DFT results

GGA-PBEsol predicts that PtPdCo₄ (Cm, no. 8) has a mean distance between the platinum site and the 12 closest atoms of 2.601 angstrom.
r²SCAN predicts that PtCo₄Mn (P2/m, no. 10) has a mean distance between the platinum site and the 12 closest atoms of 2.627 angstrom.
GGA-PBEsol gives Pt₇V₅ (C2/m, no. 12) a mean distance between the platinum site and the 12 closest atoms of 2.711 angstrom.
GGA-PBEsol predicts that Pt₄CoFe₃ (C2/m, no. 12) has a mean distance between the platinum site and the 12 closest atoms of 2.660 angstrom.
GGA-PBEsol predicts that Pt₂Ni₂CoRh (Cm, no. 8) has a mean distance between the platinum site and the 12 closest atoms of 2.660 angstrom.
r²SCAN gives PtCuZn4 (C2/m) a mean distance between the platinum site and the 12 closest atoms of 2.682 angstrom.
GGA-PBEsol gives PtFeP2 (P21/m) a mean distance between the platinum site and the 12 closest atoms of 2.755 angstrom.
r²SCAN predicts that Au₆PtCoMn (Cm, no. 8) has a mean distance between the platinum site and the 12 closest atoms of 2.829 angstrom.
GGA-PBEsol gives PtNiFe₈Mn₄ (C2, no. 5) (remark: doubtful) a mean distance between the platinum site and the 12 closest atoms of 2.528 angstrom.
GGA-PBEsol predicts that Pt₂PdCo₂ (C2/m, no. 12) has a mean distance between the platinum site and the 12 closest atoms of 2.680 angstrom.
r²SCAN predicts that Ag₃Au₂Pt₄ (C2/m, no. 12) has a mean distance between the platinum site and the 12 closest atoms of 2.846 angstrom.
r²SCAN gives Au₅Pt (C2/m, no. 12) a mean distance between the platinum site and the 12 closest atoms of 2.880 angstrom.
GGA-PBEsol gives Pt₈Co₂Mn (C2/m, no. 12) a mean distance between the platinum site and the 12 closest atoms of 2.721 angstrom.